Simulation summary

| compound | symmetry | system | method | E_g (HSE06+SOC) [eV] |
|---|---|---|---|---|
| Rb2OsO4 | #189 | spins: c | HSE06 with spin-orbit coupling | 1.78 |